Relaxed structures from a DFT study of Ta on Si's site at the C core of the 30° Shockley partial in SiC (F-43m)

They can include metastable forms and reference structures, such as a clean host or a free molecule. Learned potentials proposed many of the starting structures, and made any amorphous part.

The defect in the dipole's cell (C288Si287Ta, charge -1), relaxed in r2SCAN:
576
Lattice="16.4965 -15.1155 0.7512 15.6266 15.1155 -0.6638 0 0 12.3218" pbc="T T T"
C 9.611 7.231 -0.271
Si 20.345 5.35 -0.167
C 20.326 7.227 -0.173
Si 11.408 7.853 -0.188
Si 22.096 7.871 -0.229
C 11.424 9.748 -0.167
C 16.858 2.197 -0.055
Si 13.273 2.822 -0.091
Si 18.62 2.831 -0.08
C 13.228 4.71 -0.142
C 18.577 4.714 -0.124
Si 15.007 5.336 -0.121
C 14.99 7.222 -0.132
Si 16.77 7.848 -0.128
C 16.773 9.732 -0.104
Si 13.221 10.369 -0.106
Si 18.552 10.356 -0.126
C 18.575 12.235 -0.076
Si 11.623 0.301 0.032
C 13.266 12.26 -0.034
Si 15.066 12.895 -0.015
C 9.9 -0.339 0.08
Si 9.951 -2.219 0.212
Si 20.633 -2.187 0.18
C 22.521 -5.332 0.319
C 8.219 -2.906 0.339
C 24.321 -2.76 0.335
Si 8.236 -4.756 0.356
Si 24.316 -4.681 0.389
C 6.461 -5.38 0.451
Si 4.732 -2.269 0.505
C 4.761 -0.417 0.518
Si 26.148 -2.174 0.654
Si 3.081 0.291 0.714
C 31.67 -0.324 0.851
Si 29.923 0.316 0.902
C 3.257 2.196 0.923
C 26.301 -0.286 0.957
Si 5.068 2.852 0.967
Si 26.524 2.894 1.137
C 5.103 4.736 1.06
C 26.548 4.764 1.168
Si 6.919 5.325 1.192
Si 8.714 7.876 1.243
C 8.786 2.155 1.329
C 24.752 2.347 1.257
C 10.532 4.706 1.332
Si 22.998 5.391 1.285
C 22.986 7.257 1.292
Si 10.57 2.809 1.386
Si 21.274 2.847 1.401
C 15.908 4.71 1.427
C 21.239 4.729 1.365
Si 12.319 5.334 1.382
Si 17.681 5.339 1.417
C 12.309 7.227 1.366
C 17.66 7.221 1.408
Si 19.436 7.85 1.38
Si 14.096 7.851 1.406
C 14.107 9.741 1.433
C 19.43 9.728 1.402
Si 15.895 10.367 1.448
C 23.088 -0.31 1.491
C 14.185 2.195 1.472
C 19.519 2.205 1.465
Si 15.954 2.824 1.473
C 15.935 12.258 1.51
Si 17.729 12.888 1.495
C 12.521 -0.323 1.603
C 17.849 -0.318 1.582
Si 8.999 0.277 1.603
Si 14.275 0.308 1.573
Si 19.602 0.321 1.55
Si 24.726 0.529 1.592
C 14.4 -12.903 1.696
Si 16.185 -12.273 1.677
C 16.233 -10.382 1.735
Si 18.021 -9.756 1.749
C 14.45 -5.348 1.749
Si 16.221 -4.719 1.737
C 16.176 -2.834 1.685
Si 12.6 -2.207 1.694
Si 17.944 -2.203 1.683
Si 12.692 -9.736 1.779
C 12.694 -7.857 1.794
C 18.035 -7.864 1.768
Si 14.467 -7.231 1.765
Si 19.822 -7.237 1.804
C 19.813 -5.345 1.782
Si 10.884 -4.725 1.804
Si 21.599 -4.711 1.83
C 10.846 -2.846 1.759
C 21.558 -2.822 1.764
Si 23.334 -2.158 1.786
C 23.42 -7.879 1.921
Si 9.136 -7.237 1.885
C 9.12 -5.367 1.89
Si 7.356 -2.306 1.922
C 7.426 -0.51 1.926
C 25.222 -5.327 1.965
Si 5.576 -4.76 2.014
Si 27.028 -4.726 2.113
C 5.573 -2.885 2.054
C 27.065 -2.833 2.189
Ta 5.758 0.308 2.209
Si 28.883 -2.217 2.265
C 2.201 -0.328 2.272
Si 0.447 0.311 2.323
C 29.025 -0.323 2.419
Si 27.294 0.323 2.506
C 27.378 2.223 2.646
C 6.006 2.322 2.565
Si 25.663 5.387 2.728
Si 7.845 2.785 2.8
Si 23.892 2.949 2.825
C 7.834 4.697 2.776
C 23.879 4.799 2.813
Si 9.62 5.335 2.845
C 9.617 7.24 2.811
C 22.166 2.224 2.941
C 13.226 4.708 2.94
Si 20.346 5.349 2.913
C 14.99 7.222 2.949
C 20.327 7.227 2.908
Si 11.41 7.859 2.893
Si 22.098 7.865 2.851
C 11.423 9.755 2.915
Si 22.225 0.332 3.041
C 11.494 2.185 2.969
C 16.861 2.197 3.024
Si 13.271 2.819 2.992
Si 18.622 2.831 3
C 18.578 4.714 2.956
Si 15.006 5.335 2.96
Si 16.771 7.849 2.954
C 16.775 9.736 2.979
Si 13.219 10.372 2.976
Si 18.555 10.36 2.962
C 18.582 12.247 3.019
C 13.259 12.264 3.048
C 15.195 -0.321 3.121
C 20.489 -0.31 3.118
Si 11.613 0.296 3.138
Si 16.947 0.311 3.106
Si 15.059 12.897 3.066
C 17.063 -12.907 3.205
Si 18.862 -12.281 3.222
C 13.512 -2.84 3.235
C 18.857 -2.832 3.248
Si 15.271 -2.205 3.21
C 9.862 -0.345 3.223
Si 13.529 -12.266 3.254
C 13.569 -10.377 3.304
C 18.91 -10.386 3.288
Si 20.705 -9.756 3.35
Si 15.349 -9.75 3.283
C 15.358 -7.862 3.301
Si 11.804 -7.233 3.344
Si 17.138 -7.235 3.304
C 11.787 -5.357 3.33
C 17.124 -5.347 3.287
Si 13.552 -4.722 3.287
Si 18.904 -4.719 3.305
Si 9.955 -2.225 3.311
Si 20.63 -2.194 3.264
C 10.034 -7.865 3.401
C 20.724 -7.86 3.36
Si 22.52 -7.236 3.434
C 22.523 -5.327 3.4
C 24.331 -2.749 3.411
C 6.461 -5.382 3.535
Si 8.236 -4.758 3.461
Si 24.319 -4.676 3.468
C 8.211 -2.885 3.477
Si 4.74 -2.263 3.663
Si 26.178 -2.186 3.732
C 4.803 -0.395 3.892
C 31.654 -0.322 3.931
Si 3.083 0.303 3.86
C 26.415 -0.318 4.047
Si 29.905 0.317 3.988
Si 24.772 0.527 3.956
C 3.254 2.207 4.007
Si 5.068 2.853 4.099
Si 26.538 2.9 4.22
C 5.099 4.74 4.159
C 26.553 4.767 4.246
C 24.782 2.34 4.342
Si 6.913 5.33 4.276
Si 8.712 7.877 4.323
C 8.758 2.132 4.419
C 10.525 4.695 4.414
C 21.237 4.727 4.445
Si 22.996 5.388 4.373
C 12.306 7.223 4.446
C 22.987 7.251 4.374
C 19.516 2.205 4.545
Si 10.559 2.793 4.473
Si 21.27 2.846 4.484
C 15.909 4.71 4.507
Si 12.315 5.328 4.464
Si 17.682 5.338 4.497
C 17.66 7.22 4.489
Si 14.094 7.849 4.487
Si 19.435 7.847 4.462
C 14.105 9.739 4.513
C 19.43 9.723 4.486
Si 15.892 10.367 4.529
C 23.197 -0.273 4.597
Si 14.298 0.308 4.645
Si 19.592 0.32 4.639
C 14.192 2.195 4.55
Si 15.958 2.825 4.552
C 15.925 12.256 4.59
Si 17.71 12.894 4.581
C 12.56 -0.33 4.668
C 17.843 -0.318 4.665
C 14.393 -12.903 4.776
Si 16.181 -12.272 4.757
C 16.231 -10.381 4.815
Si 18.019 -9.753 4.83
C 18.034 -7.861 4.848
Si 14.468 -7.231 4.845
C 14.45 -5.348 4.83
Si 16.222 -4.719 4.818
C 10.872 -2.867 4.83
C 16.176 -2.835 4.766
C 21.575 -2.808 4.844
Si 12.619 -2.215 4.769
Si 17.942 -2.203 4.764
Si 8.926 0.248 4.791
Si 12.696 -9.735 4.859
C 12.696 -7.857 4.874
Si 19.823 -7.233 4.887
C 19.816 -5.34 4.864
Si 10.896 -4.744 4.878
Si 21.605 -4.703 4.912
Si 23.363 -2.14 4.874
C 23.419 -7.876 5.003
Si 9.144 -7.262 4.958
C 9.141 -5.408 4.957
C 25.22 -5.326 5.047
Si 5.581 -4.778 5.105
Si 7.346 -2.312 5.095
Si 27.025 -4.726 5.199
C 5.582 -2.918 5.162
C 27.059 -2.834 5.283
Si 28.874 -2.21 5.352
C 2.154 -0.324 5.359
Si 0.422 0.316 5.403
Si 5.704 0.281 5.433
C 28.998 -0.316 5.518
Si 27.245 0.336 5.604
C 5.953 2.178 5.63
C 7.337 -0.501 5.674
C 27.376 2.229 5.732
Si 25.662 5.378 5.809
Si 7.804 2.752 5.881
Si 23.897 2.904 5.894
C 7.81 4.672 5.854
C 23.884 4.772 5.889
Si 9.608 5.32 5.925
C 9.609 7.23 5.89
Si 22.098 7.855 5.933
C 11.508 2.183 6.044
C 22.162 2.223 6.016
C 13.229 4.71 6.02
C 18.577 4.713 6.037
Si 15.008 5.336 6.04
Si 20.345 5.345 5.994
C 14.99 7.223 6.03
C 20.326 7.222 5.989
Si 16.77 7.85 6.034
Si 11.406 7.852 5.974
C 11.422 9.747 5.994
Si 18.552 10.362 6.041
Si 22.258 0.343 6.104
C 16.861 2.197 6.106
Si 13.278 2.822 6.069
Si 18.622 2.831 6.081
C 16.772 9.736 6.059
Si 13.217 10.369 6.055
C 18.568 12.247 6.095
C 13.259 12.259 6.126
Si 15.055 12.896 6.147
C 9.979 -0.367 6.249
C 15.195 -0.32 6.207
C 20.504 -0.304 6.183
Si 11.674 0.294 6.19
Si 16.946 0.311 6.19
C 17.053 -12.902 6.285
Si 13.526 -12.266 6.338
Si 18.854 -12.273 6.306
C 13.516 -2.841 6.319
C 18.859 -2.83 6.328
Si 15.274 -2.205 6.293
Si 20.633 -2.188 6.341
C 13.568 -10.376 6.385
C 18.905 -10.38 6.37
Si 20.702 -9.755 6.437
Si 15.347 -9.749 6.364
C 15.357 -7.861 6.383
C 20.721 -7.859 6.445
Si 11.804 -7.237 6.426
Si 17.138 -7.234 6.385
C 11.789 -5.361 6.414
C 17.124 -5.346 6.368
Si 13.554 -4.723 6.37
Si 18.904 -4.717 6.386
Si 9.995 -2.258 6.376
C 10.034 -7.872 6.485
Si 22.517 -7.237 6.517
C 22.52 -5.329 6.482
Si 8.264 -4.825 6.521
C 8.282 -3.006 6.512
C 24.321 -2.759 6.496
C 6.471 -5.401 6.615
Si 24.315 -4.68 6.55
Si 4.713 -2.232 6.722
Si 26.148 -2.174 6.815
C 4.732 -0.339 6.874
Si 3.041 0.313 6.93
C 31.649 -0.323 7.012
C 26.3 -0.286 7.116
Si 29.91 0.318 7.061
C 3.231 2.209 7.09
Si 5.06 2.808 7.166
C 5.099 4.711 7.234
Si 26.524 2.893 7.3
C 26.548 4.762 7.332
C 7.378 -0.515 7.425
C 24.752 2.346 7.418
Si 6.907 5.316 7.358
Si 22.999 5.383 7.446
Si 8.709 7.871 7.404
C 8.791 2.14 7.478
Si 10.571 2.804 7.546
C 10.53 4.7 7.49
C 21.239 4.725 7.526
Si 12.317 5.332 7.543
C 12.306 7.224 7.527
C 22.99 7.244 7.453
Si 19.438 7.85 7.54
C 14.192 2.196 7.631
C 19.519 2.204 7.627
Si 15.958 2.826 7.633
Si 21.274 2.844 7.562
C 15.91 4.711 7.588
Si 17.682 5.34 7.577
C 17.662 7.222 7.569
Si 14.094 7.85 7.567
C 14.104 9.74 7.594
C 19.435 9.729 7.56
Si 15.891 10.367 7.61
C 17.85 -0.318 7.746
C 23.087 -0.31 7.653
Si 9.016 0.254 7.715
Si 14.295 0.309 7.734
Si 19.603 0.32 7.713
C 15.922 12.256 7.671
Si 17.707 12.894 7.66
Si 16.178 -12.27 7.84
C 16.178 -2.834 7.849
Si 17.945 -2.202 7.846
C 12.555 -0.328 7.758
Si 24.726 0.528 7.754
C 14.393 -12.901 7.857
C 16.228 -10.379 7.897
Si 18.016 -9.752 7.912
Si 12.692 -9.737 7.942
C 18.032 -7.861 7.931
Si 14.467 -7.231 7.927
C 14.45 -5.348 7.913
C 19.811 -5.343 7.946
Si 16.222 -4.719 7.9
C 10.877 -2.866 7.918
C 21.557 -2.822 7.926
Si 12.621 -2.213 7.854
Si 23.334 -2.159 7.947
C 12.694 -7.858 7.958
Si 9.146 -7.264 8.047
Si 19.82 -7.235 7.97
C 9.144 -5.412 8.049
Si 10.897 -4.743 7.964
Si 21.598 -4.711 7.993
Si 7.378 -2.316 8.006
C 23.416 -7.885 8.083
C 25.219 -5.33 8.127
Si 5.586 -4.764 8.171
C 5.596 -2.896 8.204
Si 27.025 -4.728 8.274
Si 5.818 0.24 8.345
C 27.062 -2.835 8.351
Si 28.878 -2.218 8.427
C 2.141 -0.327 8.435
Si 0.414 0.315 8.487
C 29.018 -0.323 8.581
Si 27.29 0.323 8.669
C 5.996 2.142 8.69
C 27.376 2.223 8.81
Si 7.828 2.737 8.95
C 7.817 4.665 8.928
Si 25.664 5.386 8.895
Si 23.892 2.948 8.988
C 23.88 4.798 8.977
Si 9.61 5.319 9.003
C 9.61 7.229 8.97
Si 22.101 7.862 9.008
C 11.501 2.186 9.123
C 22.166 2.224 9.103
Si 13.274 2.82 9.15
C 13.227 4.709 9.1
C 18.578 4.714 9.117
Si 15.007 5.336 9.12
Si 20.346 5.348 9.073
C 14.99 7.223 9.11
C 20.328 7.225 9.067
Si 11.405 7.853 9.054
Si 16.772 7.851 9.113
C 16.776 9.737 9.137
C 11.42 9.75 9.075
Si 13.215 10.37 9.137
Si 18.558 10.365 9.117
Si 22.225 0.332 9.203
C 16.861 2.197 9.186
Si 18.622 2.831 9.161
C 18.585 12.25 9.165
C 13.254 12.262 9.21
Si 15.052 12.896 9.228
C 9.88 -0.35 9.307
C 15.195 -0.32 9.289
C 20.488 -0.31 9.281
Si 11.62 0.297 9.266
Si 16.947 0.312 9.271
C 17.048 -12.903 9.368
Si 13.526 -12.265 9.417
Si 18.85 -12.275 9.385
Si 15.347 -9.749 9.446
C 13.514 -2.839 9.404
C 18.856 -2.831 9.411
Si 9.964 -2.231 9.445
Si 15.273 -2.205 9.376
Si 20.63 -2.193 9.427
C 13.567 -10.376 9.467
C 18.903 -10.382 9.452
Si 20.704 -9.769 9.512
C 15.356 -7.861 9.465
C 20.722 -7.867 9.523
Si 11.804 -7.233 9.511
Si 17.137 -7.234 9.467
C 11.789 -5.357 9.5
C 17.123 -5.346 9.45
Si 13.553 -4.721 9.453
Si 18.902 -4.717 9.468
C 10.035 -7.867 9.573
Si 22.518 -7.242 9.596
C 22.522 -5.33 9.561
Si 8.245 -4.767 9.587
Si 24.318 -4.679 9.629
C 8.236 -2.909 9.555
C 24.33 -2.751 9.573
C 6.469 -5.39 9.685
Si 4.748 -2.232 9.778
C 4.814 -0.344 9.849
Si 26.177 -2.187 9.894
Si 3.088 0.3 9.963
C 31.638 -0.324 10.097
Si 24.772 0.527 10.119
C 26.415 -0.319 10.211
Si 29.896 0.316 10.153
C 3.246 2.199 10.158
Si 5.077 2.787 10.226
C 5.106 4.698 10.304
Si 26.537 2.902 10.385
C 26.553 4.769 10.413
Si 6.911 5.31 10.432
C 24.782 2.341 10.505
Si 22.996 5.394 10.535
C 22.986 7.258 10.537
Si 8.71 7.87 10.483
C 8.787 2.152 10.56
Si 10.565 2.803 10.628
Si 21.27 2.848 10.646
C 10.53 4.701 10.571
C 21.238 4.729 10.607
Si 12.317 5.332 10.623
C 12.307 7.225 10.606
C 17.661 7.22 10.648
Si 14.095 7.85 10.647
Si 19.436 7.849 10.619
C 19.433 9.724 10.639
C 14.188 2.196 10.711
C 19.516 2.206 10.707
Si 15.956 2.824 10.713
C 15.909 4.71 10.668
Si 17.682 5.339 10.657
C 14.106 9.739 10.673
Si 15.894 10.366 10.688
C 15.929 12.255 10.747
Si 17.719 12.889 10.729
C 12.53 -0.324 10.829
C 17.841 -0.318 10.829
C 23.197 -0.273 10.758
Si 8.93 0.26 10.819
Si 14.28 0.309 10.808
Si 19.591 0.321 10.802
C 14.39 -12.903 10.939
Si 16.177 -12.271 10.92
C 16.175 -2.834 10.931
Si 12.604 -2.208 10.932
Si 17.941 -2.202 10.928
C 7.338 -0.48 10.943
C 16.228 -10.38 10.978
Si 18.017 -9.754 10.991
Si 12.695 -9.733 11.024
C 12.695 -7.855 11.041
C 18.033 -7.862 11.011
Si 14.467 -7.229 11.009
Si 19.822 -7.234 11.046
C 14.449 -5.347 10.995
C 19.816 -5.34 11.024
Si 10.887 -4.727 11.042
Si 16.221 -4.718 10.982
C 10.853 -2.849 10.993
C 21.574 -2.809 11.006
Si 23.363 -2.141 11.035
Si 9.138 -7.241 11.124
C 9.126 -5.376 11.121
Si 21.605 -4.704 11.072
Si 7.349 -2.256 11.114
C 23.418 -7.889 11.162
C 25.219 -5.331 11.207
Si 5.584 -4.768 11.244
C 5.591 -2.916 11.273
Si 27.024 -4.729 11.36
C 27.058 -2.835 11.445
Si 5.792 0.239 11.404
Si 28.874 -2.212 11.515
C 2.167 -0.329 11.488
Si 0.432 0.312 11.554
C 28.999 -0.317 11.685
Si 27.246 0.335 11.768
C 5.979 2.151 11.785
C 27.377 2.228 11.895
Si 7.822 2.738 12.026
C 7.816 4.667 12.012
Si 25.659 5.389 11.973
Si 23.897 2.908 12.056
C 23.883 4.778 12.051
Si 9.611 5.32 12.084
C 11.502 2.19 12.205
C 22.162 2.226 12.178
C 20.505 -0.304 12.343
Si 22.258 0.344 12.265
C 17.059 -12.906 12.445
C 15.18 -0.319 12.369
Si 16.938 0.311 12.352
Si 13.527 -12.266 12.501
Si 18.862 -12.283 12.455
C 13.569 -10.377 12.548
C 18.909 -10.387 12.529
Si 15.348 -9.749 12.527
C 15.358 -7.862 12.545
Si 17.138 -7.234 12.546
C 17.125 -5.347 12.529
Si 13.548 -4.718 12.532
Si 18.904 -4.717 12.546
C 13.503 -2.835 12.482
C 18.86 -2.83 12.488
Si 15.265 -2.204 12.455
Si 20.705 -9.762 12.578
C 10.028 -7.855 12.65
C 20.723 -7.864 12.597
Si 11.8 -7.228 12.589
C 11.78 -5.35 12.578
Si 22.519 -7.241 12.673
